Simulation summary

At the transition-state theory on r²SCAN-D4//PBE0-D3(BJ) level, the gas-phase reaction SiH3(NsBu2) + HF → SiH3F + HNsBu2 (remark: not checked against measurements; the barrier from the reactants' complex may be much higher) shows a log10 of the rate per molecule in s⁻¹ at a co-reactant partial pressure of 100 Pa and 200 °C of 1.9, a log10 of the rate per molecule in s⁻¹ at a co-reactant partial pressure of 100 Pa and 300 °C of 1.9 and a log10 of the rate per molecule in s⁻¹ at a co-reactant partial pressure of 100 Pa and 400 °C of 1.9.